First-principles data

| formula | case | functional | remark | result |
|---|---|---|---|---|
| amorphous In-Ga-Zn oxide (In:Ga:Zn = 2:2:1) | O atom (bonded to 1 In, 2 Ga and 1 Zn; 3.75 Å from the defect) at interstitial H (charge +1; as a hydroxyl; nearest metals Zn at 2.4 Å, Zn at 2.4 Å, In at 2.7 Å, In at 3.4 Å and Ga at 3.5 Å) | LAK on r2SCAN geometries | such values missed their lab check; a learned potential made the glass | ¹⁷O quadrupolar coupling constant C_Q 2.65 MHz |
| InGaZnO4 in the amorphous state | O atom (bonded to 1 In, 2 Ga and 1 Zn; 3.95 Å from the defect) at interstitial H (charge -1; as a hydroxyl; nearest metals Ga at 2.6 Å, Zn at 2.6 Å, Zn at 2.8 Å, In at 2.9 Å and In at 3.1 Å) | DFT-r2SCAN | such values missed their lab check; a learned potential made the glass; metals trap two of the electrons, and in HSE06 such forms are almost never as stable as charge +1 | ¹⁷O quadrupolar coupling constant C_Q -2.33 MHz; quadrupole asymmetry parameter η 0.83 |
| a-In–Ga–Zn–O with cation ratio In:Ga:Zn = 4:2:3 | O atom (bonded to 1 In, 1 Ga and 1 Zn; to 2 In, 1 Ga and 1 Zn without the defect; 3.17 Å from the defect) at an O vacancy (charge +2; the missing O was bonded to 2 In and 1 Zn; nearest metals Zn at 2.0 Å, In at 2.4 Å, In at 2.6 Å, In at 3.1 Å and Zn at 3.1 Å) | DFT-r2SCAN | such values missed their lab check; a learned potential made the glass | ¹⁷O quadrupolar coupling constant C_Q 1.38 MHz; quadrupole asymmetry parameter η 0.13 |
| amorphous In-Ga-Zn oxide (In:Ga:Zn = 1:3:6) | O atom (bonded to 1 Ga and 2 Zn; 1.81 Å from the defect) at an O vacancy holding two H (charge +2; as one H on metal and a hydroxyl; the missing O was bonded to 1 In, 1 Ga and 2 Zn; nearest metals Ga at 1.9 Å, Zn at 2.0 Å, Zn at 2.2 Å, In at 3.1 Å and Ga at 3.5 Å) | HSE06 on r2SCAN geometries | such values missed their lab check; a learned potential made the glass | ¹⁷O quadrupolar coupling constant C_Q -4.56 MHz |
| amorphous In-Ga-Zn oxide (In:Ga:Zn = 2:1:2) | O atom (bonded to 1 In and 3 Zn at 1.95 to 2.40 Å), defect-free, quenched sample 2 | LAK on r2SCAN geometries | such values missed their lab check; a learned potential made the glass | ¹⁷O quadrupolar coupling constant C_Q 2.45 MHz |
| a-In–Ga–Zn–O with cation ratio In:Ga:Zn = 3:1:1 | O atom (bonded to 1 In, 1 Ga and 1 Zn; to 2 In, 1 Ga and 1 Zn without the defect; 2.56 Å from the defect) at an O vacancy (charge +2; the missing O was bonded to 2 In and 2 Zn; nearest metals Zn at 2.2 Å, Zn at 2.7 Å, In at 2.9 Å, Ga at 3.1 Å and Ga at 3.1 Å) | DFT-r2SCAN | such values missed their lab check; a learned potential made the glass | ¹⁷O quadrupolar coupling constant C_Q 5.24 MHz; quadrupole asymmetry parameter η 0.64 |
| a-In–Ga–Zn–O with cation ratio In:Ga:Zn = 1:1:2 | O atom (bonded to 1 In, 1 Ga and 2 Zn at 1.95 to 2.27 Å), defect-free, melt-quenched sample 1 | LAK on r2SCAN geometries | such values missed their lab check; a learned potential made the glass | ¹⁷O quadrupolar coupling constant C_Q 2.34 MHz |
| amorphous In2O3 | O atom (bonded to 3 In; 3.86 Å from the defect) at an O vacancy holding one H (charge -1; as H on metal; the missing O was bonded to 3 In; nearest metals In at 1.4 Å, In at 1.9 Å, In at 2.3 Å, In at 3.1 Å and In at 3.8 Å) | DFT-r2SCAN | such values missed their lab check; a learned potential made the glass; metals trap two of the electrons, and in HSE06 such forms are almost never as stable as charge +1 | ¹⁷O quadrupolar coupling constant C_Q 4.01 MHz; quadrupole asymmetry parameter η 0.27 |